{"compound": "Ir3CuAl4", "space_group": "P4/mmm", "system": "(110) surface, 8.4 Å film", "method": "r2SCAN meta-GGA", "remark": "doubtful", "density of states within about 0.2 eV of the Fermi level [states/eV per atom]": 0.369}
{"compound": "Au3Pd3Sc (10-11)", "space_group": "R-3", "system": "thickness t = 11.8 Å", "method": "DFT (PBEsol)", "surface energy [J/m²]": 1.51}
{"compound": "Cu2IrMg3 (10-10)", "space_group": "P-3m1", "system": "thickness t = 11.4 Å", "method": "r2SCAN meta-GGA", "work function [eV]": 3.79}
{"compound": "Au6Cu5 (001)", "space_group": "Immm", "system": "thickness t = 11.8 Å", "method": "HSEsol", "theoretical band gap [eV]": 0.00}
{"compound": "Cu2FePt (110)", "space_group": "P4mm", "system": "thickness t = 5.7 Å", "method": "HSE06 hybrid DFT", "density of states within about 0.2 eV of the Fermi level [states/eV per atom]": 0.344, "spin polarisation near the Fermi level [%]": -20.56, "largest spin moment on one atom [μB]": 3.526}
{"compound": "Ba4I5P", "space_group": "C2/m", "method": "DFT (PBEsol)", "elastic Debye temperature [K]": 117.1}
{"compound": "BaGa2Se4", "space_group": "Cccm", "method": "DFT-LDA", "hole mass (harmonic mean over directions) [m_e]": 0.584}
{"compound": "Al2InP2Sb", "space_group": "Imm2", "method": "HSE06 hybrid DFT", "theoretical band gap [eV]": 1.18}